- product-side complex on the gas-phase ligand-exchange pathway from Al(CH<sub>3</sub>)<sub>2</sub>Cl + Si<sub>2</sub>H<sub>6</sub> to AlH(CH<sub>3</sub>)<sub>2</sub> + SiH<sub>3</sub>SiH<sub>2</sub>Cl, singlet: PW6B95-D3(BJ)//ωB97X-D3(BJ) (remark: not checked against measurements) relative enthalpy at 298 K (vs. separated reactants) 46.0 kJ/mol
- bare (111)-oriented copper surface, ordered monolayer of the carboxylic acid C3H6O2 (R-COOH → RCOO* + ½ H2, R = ethyl), 5.21 molecules per nm², 2 per cell: rev-vdW-DF2 (remark: this kind of calculation missed its lab check) monolayer height, measured from the uncoated surface's highest atom to the molecules' highest atom with H omitted 4.7 Å
- elementary step MoCl<sub>4</sub>* + * → MoCl<sub>3</sub>* + Cl* on Mo<sub>3</sub>Si(110) with Si termination: RPBE//rev-vdW-DF2 (remark: it probably has a faster way to split) E<sub>a</sub> from the adsorbed reactant 0.19 eV, E<sub>TS</sub> − E(gas-phase reactant) -1.25 eV
- gas-phase silylation Cu(Me-amd) + Si2H6 → Cu(SiH3) + SiH3N(C(CH3)(NCH3))(CH3), Me-amd: N,N'-dimethylacetamidinate: ωB97X-D3(BJ) Cu–N interatomic distance for the bond that reacts in the first reactant 2.03 Å, Mayer bond order of the first reactant's reacting copper–nitrogen bond 0.94, Cu Hirshfeld charge (first reactant) 0.38 e, reacting Si–Si bond distance in reactant 2 2.33 Å, Mayer bond order (MBO) of the second reactant's reacting Si–Si bond 0.95, Hirshfeld charge of the reacting Si atom in the second reactant 0.2 e
- bond scission in CHOH* to give CH* and OH* on NiSi(010) with a mixed Ni–Si termination (axis convention b < a < c): rev-vdW-DF2 stretched C-O bond length in the TS geometry (bond breaking) 1.90 Å, imaginary frequency of the transition state (magnitude, rigid slab) 307 cm⁻¹, net adsorbate charge at the transition state from Bader analysis -1.34 e, ZPE correction to the forward barrier -0.08 eV
- HfZrO4 (Pc), Y on Hf's site next to interstitial H, polar orthorhombic phase, Hf and Zr in alternate (001) planes, charge -2, C1 symmetry, local vibrational mode: the 2nd highest of 3: r2SCAN harmonic vibrational frequency 1198 cm⁻¹, harmonic frequency with the defect's H replaced by D 877 cm⁻¹
- P_Si defect 3.1 Å beneath the Ni-terminated (100) surface of δ-Ni<sub>2</sub>Si, axes b < a < c: RPBE on rescaled rev-vdW-DF2 geometries (remark: the same calculation in rev-vdW-DF2 missed its lab check on pure metals) segregation energy E<sub>seg</sub> with respect to the same type of site at a depth of 3.5 Å (negative if this site is favoured) -0.06 eV
- tetragonal (P42/nmc) ZrO2, clamped to the polar phase's (111) plane at +1% biaxial strain, in its own lowest orientation: LDA (remark: the same calculation in r2SCAN+rVV10 missed its lab check) average clamped static dielectric constant 43.4, strain-clamped static relative permittivity normal to the film, c axis at about 55° to the normal 35.8, minimum principal value of the static relative permittivity tensor at fixed strain 19.5, intermediate principal low-frequency dielectric constant at constant strain, ionic plus electronic 47.7, largest principal static relative permittivity ε^S 63.0
- reaction AlCpI* → AlI* + (Cp)* on Al-terminated θ-CuAl2(001): RPBE//rev-vdW-DF2 (remark: this method puts whole depositions too far uphill) energy change of the surface reaction, each species adsorbed on its own 0.14 eV
- F on O's site in amorphous InGaZnO4 of low density (5.53 g/cm³), at an O site originally bonded to Ga at 1.86 Å, Zn at 1.94 Å, In at 2.32 Å, In at 2.40 Å: DD-PBE0 (remark: a learned potential made the glass; not checked against measurements; one site in one model) E<sub>c</sub> − ε(+/-) -0.11 eV
- the gas-phase dissociation Al(SiMe3)Cl2 → Al(SiMe3)Cl + Cl: B2GP-PLYP-D3(BJ)//ωB97X-D3(BJ) (remark: not checked against measurements) bond dissociation energy at 0 K 4.96 eV
- β-silicon nitride, interstitial carbon (C<sub>i</sub>), net spin 0 μB at charge +4 and 1 μB at charge +3: r2SCAN (remark: an unsure charge correction; one charge would lose its carrier to a band) mass-weighted displacement ΔQ between charge states +4 and +3 1.39 amu^½ Å, maximum displacement of any atom between the q = +4 and q = +3 geometries 0.25 Å
- amorphous-phase Ga<sub>2</sub>O<sub>3</sub>, 17 O atoms (those within 4 Å of the defect) at an O vacancy holding two H (charge 0; as two H on metals; the missing O was bonded to 4 Ga; nearest metals Ga at 1.8 Å, Ga at 2.1 Å, Ga at 2.2 Å, Ga at 2.3 Å and Ga at 3.2 Å): r2SCAN (remark: not checked against measurements; a learned potential made the glass) initial-state contribution to the mean oxygen 1s binding-energy shift from the same atoms in the absence of the defect 0.06 eV
- gaseous nOctSH, name: 1-octanethiol: ωB97M-V without VV10//ωB97X-D3(BJ) total dipole moment 1.49 D
- electron-impact dissociative attachment of Si(CF<sub>3</sub>)F<sub>2</sub> gas forming Si(CF<sub>3</sub>)F and F⁻: PBE0-D3(BJ)//ωB97X-D3(BJ) (remark: not checked against measurements) thermodynamic threshold energy at 0 K 1.83 eV
- wurtzite beryllium oxide, substitutional carbon on the oxygen site (C<sub>O</sub>), with the pure elements as reservoirs: r²SCAN with HSE06 band edges (remark: not checked against measurements) formation energy for E<sub>F</sub> in the middle of the band gap 10.37 eV, stable charge state q at midgap E<sub>F</sub> -1 e
- OH/H-terminated Ge(100)-(2×1), one OH and one H per dimer, with the OH groups all on one side of the row, etch step (*Ge)2(*GeH)Ge(OH) + HF(g) + H2O(g) → (*Ge)2(*GeH)GeF + H2O(g) + H2O(g) (HF replacing OH, with H2O as the proton's relay), at a site where one Ge atom starts bonded to O at 1.80, Ge at 2.44, Ge at 2.45, Ge at 2.51 Å, 1.28 nm² cell: transition-state theory on HSE06-D3(BJ)//r²SCAN+rVV10 (remark: r2SCAN+rVV10 missed its lab check on barriers; the products lie above the transition state) lg(k/s⁻¹) at 25 °C, reactant already adsorbed 2.4, lg(k/s⁻¹) at 250 °C, reactant already adsorbed 6.6, lg(k/s⁻¹) at 600 °C, reactant already adsorbed 8.8
- corundum (alumina), interstitial rhodium (Rh<sub>i</sub>), net spin 0 μB at charge +3 and 1 μB at charge +2, in a metastable form at charge +3: HISS (remark: such values missed their lab check) full width at half maximum of the emission band at 0 K for electron capture at charge +3 0.86 eV, PL band width W(0 K) for hole capture by the +2 state 0.84 eV
- an extra Mg atom in organosilicate glass (SiCOH) with two methyl groups to three Si, charge +2, Fermi level at mid-gap, mean over cells' lowest sites: r2SCAN (remark: not checked against measurements; the glass is a bond-switching model) solution energy with respect to elemental bulk Mg 0.46 eV, solution energy relative to a free magnesium atom -1.25 eV
- amorphous In-Ga-Zn-O (In:Ga:Zn = 1:3:6), O atom (bonded to 2 Ga and 1 Zn; to 2 Ga and 2 Zn without the defect; 2.87 Å from the defect) at an O vacancy holding one H (charge -1; as H on metal; the missing O was bonded to 1 In, 1 Ga and 1 Zn; nearest metals Ga at 2.1 Å, Zn at 2.3 Å, Zn at 3.1 Å, In at 3.4 Å and Zn at 3.5 Å): r2SCAN (remark: not checked against measurements; a learned potential made the glass; it may ionize in a larger cell; metals trap two of the electrons, and in HSE06 such forms are almost never as stable as charge +1; without the cell's charged background, about 0.2 eV higher per unit of positive charge; with the core hole its sign may differ) O 1s binding energy shift without final-state effects, relative to the O average in the defect-free film 0.05 eV, O 1s binding energy shift in the initial-state approximation, relative to the same atom without the defect -0.41 eV
- Si0.5Ge0.5(100), with OH on each dimer's Si and H on its Ge, on alternate sides of the row, butanethiol adsorbed, 1.22 nm² cell: r²SCAN+rVV10 (remark: one random arrangement of the alloy) closest approach of the molecule's S to any surface H atom 2.30 Å
- amorphous In-Ga-Zn oxide (In:Ga:Zn = 1:2:1), O atom (bonded to 1 In, 1 Ga and 2 Zn at 1.89 to 2.20 Å), defect-free, quenched sample 1: r²SCAN with semicore states (remark: such values missed their lab check; a learned potential made the glass) C_Q(¹⁷O) -2.71 MHz
- Ru(0001) slab with adsorbed cyclo[C(C(CH<sub>3</sub>)<sub>2</sub>)CHCHC(CH<sub>3</sub>)CHCH]: optB88-vdW//rev-vdW-DF2 (remark: the same calculation in rev-vdW-DF2 missed its lab check) reaction energy of formation from gaseous CH<sub>4</sub> and gaseous H<sub>2</sub> 5.99 eV
- the gas-phase dissociative ionization e⁻ + NbH5 → NbH4⁺ (rearranged) + H + 2 e⁻: PBE0-D3(BJ)//ωB97X-D3(BJ) (remark: not checked against measurements) thermodynamic threshold energy at 0 K 9.88 eV
- gaseous InH3(NCMe), name: (acetonitrile)trihydridoindium: binary-encounter-Bethe (BEB) theory on Hartree-Fock orbitals with an ωB97M-V threshold (remark: not checked against measurements) ⟨σ<sub>ion</sub> v⟩ for Maxwellian electrons at kT_e = 2 eV 4.8e-16 m³/s, ⟨σ<sub>ion</sub> v⟩ for Maxwellian electrons at kT_e = 3 eV 3.3e-15 m³/s, ⟨σ<sub>ion</sub> v⟩ for Maxwellian electrons at kT_e = 5 eV 1.8e-14 m³/s, ⟨σ<sub>ion</sub> v⟩ for Maxwellian electrons at kT_e = 10 eV 8.5e-14 m³/s
- polar o-ZrO<sub>2</sub> with 3.12% of the cations replaced by Sr and 1.56% of the O sites left vacant as compensation, (001) film at +2% biaxial strain, one quasi-random Zr31SrO63 cell, lowest unconstrained path found for polarization reversal in 32 formula units: PBEsol (remark: not checked against measurements; the path passes a structure below both polar states; its saddle is one of uniform reversal) polarisation switching barrier 17.1 meV per formula unit
- HCN adsorbed on N-terminated ε-TaN(10-11): detailed balance with unit sticking on optB88-vdW//rev-vdW-DF2 (remark: the same calculation in rev-vdW-DF2 missed its lab check on binding energies) desorption rate constant at 200 °C, log10(k/s⁻¹) -16.8, desorption rate constant at 300 °C, log10(k/s⁻¹) -10.9, desorption rate constant at 400 °C, log10(k/s⁻¹) -6.7
- amorphous SiO<sub>2</sub> with 4.1 OH/nm², reaction O-H* + Ru(chd)(CO)3 → O-Ru(CO)3(chd·H)* (Ru(chd)(CO)3 = tricarbonyl(1,3-cyclohexadiene)ruthenium) at a full inhibitor layer of (dimethylamino)trimethylsilane (bound by SiMe3(NMe2) + H* → SiC3H9* + C2H7N; 2.8 per nm²), less one molecule per cell,, 1.45 nm² cell, gas at 10 Pa: transition-state theory on ωB97M-V//r²SCAN+rVV10 (remark: not checked against measurements; one patch of a glass that a learned potential made; the product can fall back, so it assumes a further step that takes 1 s; the slab has a lower form; with estimated vibrations) log10 of the net rate per site in s⁻¹ at 150 °C, ignoring competing reactions -15.4, log10 of the net rate per site in s⁻¹ at 250 °C, ignoring competing reactions -14.5, log10 of the net rate per site in s⁻¹ at 350 °C, ignoring competing reactions -14.6
- Ga<sub>4</sub>Nb<sub>5</sub> (P6<sub>3</sub>/mcm), r2SCAN structure: r2SCAN ballistic-limit conductance per cross-sectional area, current crossing the (0001) plane 0.306 ×10¹⁵ S/m², ballistic-limit conductance per cross-sectional area, current crossing the (10-10) plane 0.270 ×10¹⁵ S/m², ballistic-limit conductance per cross-sectional area, current crossing the (11-20) plane 0.270 ×10¹⁵ S/m², ballistic-limit conductance per cross-sectional area, current crossing the (10-11) plane 0.303 ×10¹⁵ S/m²
- Si dangling bond (backed by three O) with B in place of the Si near the interface of SiO2 on Si0.75Ge0.25(110) strained to Si, 4.3 Å into the amorphous SiO2 from interface 2: HSE06 (remark: one site in one model; not checked against measurements) passivation reaction energy (negative if exothermic) exchanging atoms with α-rhombohedral B and Si (Fermi level at mid-gap of Si0.75Ge0.25) -1.68 eV
- Pnma Rh2Si(010) with one adsorbed O atom per cell, 80 Å² surface cell: r2SCAN mean Rh-O nearest-neighbour distance for bonds between added atoms and the substrate 2.19 Å, mean Si-O nearest-neighbour distance for bonds between added atoms and the substrate 1.65 Å
- the gas-phase reaction GaH2(hmds) → GaH + SiMe3(NHSiMe3), hmds: bis(trimethylsilyl)amido: ωB97M(2)//PBE0-D3(BJ) (remark: not checked against measurements) enthalpy change of the reaction at 298 K 118.7 kJ/mol